DFT results

DFT (LDA) run on Hf2 N1 O1 Zr6 (space group Fm-3m, cubic) (remark: doubtful: it includes the strain energy of another functional's geometry) finished: formation enthalpy = -1.09 eV per atom
DFT-PBEsol run on Ba3 P4 Zn2 (space group C2/m, monoclinic) finished: formation enthalpy = -0.88 eV per atom
DFT-HSE06 run on Co2Ga2Sn (space group P-3m1) finished: formation enthalpy = 0.09 eV per atom
DFT-PBEsol run on Cu1 Mg1 P1 (space group P-62m, hexagonal) finished: formation enthalpy = -0.46 eV per atom
DFT-HSE06 run on Cd4ZnSe2Te3 (space group Imm2) finished: formation enthalpy = -0.66 eV per atom
DFT-PBEsol run on Sc2SiGeO7 (space group Imma) finished: formation enthalpy = -2.96 eV per atom
DFT-HSE06 run on Ge2 Mg3 (space group P4/mbm, tetragonal) (remark: doubtful: it includes the strain energy of another functional's geometry) finished: formation enthalpy = -0.15 eV per atom
rev-vdW-DF2 run on InAlS2 (space group Pnma) finished: formation enthalpy = -0.88 eV per atom
DFT-PBEsol run on HfZrRuSi2 (space group C2/m) finished: formation enthalpy = -0.95 eV per atom
PBEsol+D3(BJ) run on As1 Au3 K1 Na2 P1 (space group R3m, rhombohedral) (remark: doubtful: it includes the strain energy of another functional's geometry) finished: formation enthalpy = -0.37 eV per atom
r2SCAN+rVV10 run on Be1 Se2 Zn1 (space group Pmn21, orthorhombic) (remark: doubtful: it includes the strain energy of another functional's geometry) finished: formation enthalpy = -0.86 eV per atom
PET-OMAD-S (machine-learned potential) run on Ag2 S2 Se1 Te1 (space group Cmc21, orthorhombic) finished: formation enthalpy = 0.03 eV per atom
DFT-r2SCAN run on Hf1 Sn4 Ti6 (space group R-3m, rhombohedral) finished: formation enthalpy = -0.39 eV per atom
DFT-PBEsol run on Ga2AsSb (space group I-42d) finished: formation enthalpy = -0.21 eV per atom
r2SCAN+D3(BJ) run on Bi2Sb4SeTe8 (space group Cm), sheet, 1 layer finished: formation enthalpy = -0.13 eV per atom
PET-OMat-S (machine-learned potential) run on Ca4 Cu1 Ni3 Si8 (space group C2/m, monoclinic) finished: formation enthalpy = -0.49 eV per atom